Calculated properties

HSE06 run on m-HfO2, Mn_Hf center, charge +2, spin 5/2, about C1 symmetry, nucleus: O with 1 Mn at 1.83 Å and 2 Hf at 2.12 to 2.17 Å, 1.83 Å from the atom with the most spin finished: net p spin on the atom (in its PAW sphere) = 0.068 electrons
HSE06 run on alpha-quartz SiO2 (P3221), Au on Si's site, charge +1, spin 1, about C1 symmetry, nucleus: O with 1 Si at 1.67 Å and 1 Au at 1.89 Å, 1.89 Å from the atom with the most spin, mean of 2 alike finished: net p spin on the atom (in its PAW sphere) = 0.300 electrons
HSE06 run on ZnGaInO4 (P2/m, no. 10), V_Ga–Sn_In, Ga and Zn ordered in rows, charge -1, spin 1/2, on the In site with 6 O at a mean 2.19 Å, about C1 symmetry, nucleus: O with 2 Ga at 1.91 Å and 1 Zn at 1.99 Å, 2.59 Å from the atom with the most spin finished: net p spin on the atom (in its PAW sphere) = 0.034 electrons
HSE06 run on corundum (Al2O3), H_i–C_O, charge 0, spin 1/2, about C1 symmetry, nucleus: O with 4 Al at 1.86 to 1.99 Å, 2.72 Å from the atom with the most spin finished: net p spin on the atom (in its PAW sphere) = 0.027 electrons